Calculated properties

[B3LYP] Ca3YAlTi3O12 (Pc): computed electronic band gap Eg with SOC included = 4.68 eV, calculated density = 4.28 g/cm³, energy above the convex hull of competing phases = 35 meV/atom